r2SCAN+rVV10 gives monoclinic KMnVTe3 in P2_1/m an effective mass of electrons along the crystallographic b axis of 5.7 m_0 and an effective electron mass at 2° to the c direction of 25 m_0.

r²SCAN gives WMoO6 in Amm2 an electron m* (∥ a) of 0.28 m_0, an electron effective mass along the c axis of 1.0 m_0 and an effective mass of electrons along the crystallographic b axis of 1.0 m_0.